With DFT (r2SCAN), we obtain for Sr3Ag3Ga8 [Immm] a stiffness coefficient c44 of 43.9 GPa, a stiffness coefficient c55 of 28.8 GPa and a stiffness coefficient c66 of 53.4 GPa.
With DFT (r2SCAN), we obtain for Na4(BrO3)(ClO3)3 [R3] an electron effective mass for density of states calculations of 22 mₑ, an electron effective density of states (Nc) at 300 K of 2.7e+21 cm^-3, an energy separation between the two lowest conduction bands of 0.00 eV, a hole effective mass mp* of 10 mₑ, a density of states effective mass of holes of 20 mₑ and an effective density of states at the valence band edge at 300 K of 2.2e+21 cm^-3.
Calculations on RbNa2PuI6 [R3] with hybrid DFT (HSE06) yield a calculated minimum direct band gap of 2.93 eV.
With r2SCAN+rVV10, we obtain for KTl2UCl8 [P2/m] a calculated band gap Eg of 1.1 eV.
Calculations on ordered YGa₁.₅Al₀.₅ [Cm, #8] with DFT (r2SCAN) yield an absorptive part of the interband relative permittivity at 3 eV of 19 and an absorptive part of the interband relative permittivity at 5 eV of 7.2.
Calculations on LiPbYF₆ [P3̄1c, #163] with r2SCAN shifted to the HSE06 gap yield a refractive index extrapolated to infinite wavelength of 1.57, an electronic part of the relative permittivity (εel) of 2.45, a RI at 589 nm of 1.58, a double refraction at long wavelengths of 0.006, a birefringence at 589 nm of 0.006 and a reciprocal dispersive power of 51.
Calculations on GeSbSe [C2/m, #12] with r2SCAN+rVV10 yield a K0 of 25 GPa.
Calculations on Ti₅FeCo₄ [P4/mmm, #123] with DFT (r2SCAN) yield a stiffness coefficient c11 of 274 GPa, a stiffness coefficient c12 of 91.4 GPa, a stiffness coefficient c13 of 91.0 GPa, a stiffness coefficient c33 of 277 GPa, a stiffness coefficient c44 of 87.1 GPa and a stiffness coefficient c66 of 87.7 GPa.